MnHgTe2 (P-4m2) was studied in DFT-r2SCAN (remark: not the ground state; doubtful: it includes the strain energy of another functional's geometry), where its formation energy equals -0.38 eV atom⁻¹.

Within DFT-PBEsol, V5PbGe6 (P3m1) (remark: doubtful: it includes the strain energy of another functional's geometry) is found to have a formation energy of 0.43 eV atom⁻¹.

Within PET-OMat-S (machine-learned potential), Cu2Cd2N (P4/mmm) is found to have a formation energy of 0.35 eV atom⁻¹.

Within DFT-r2SCAN, NbSi4C5 (I-4m2) is found to have a formation energy of -0.13 eV atom⁻¹.

Within SCAN, CrTaC2 (R-3m) (remark: doubtful: it includes the strain energy of another functional's geometry) is found to have a formation energy of -0.32 eV atom⁻¹.

BiCu2SbO4 (P2_1/m) was studied in SevenNet-0+D3(BJ) (machine-learned potential), where its formation energy equals -0.80 eV atom⁻¹.

Within PET-MAD-S 1.6 (machine-learned potential), TaNb5Bi6 (Cm) is found to have a formation energy of 0.24 eV atom⁻¹.

Within DFT-PBE, Sn2AuPd5 (Amm2) (remark: doubtful: it includes the strain energy of another functional's geometry) is found to have a formation energy of -0.28 eV atom⁻¹.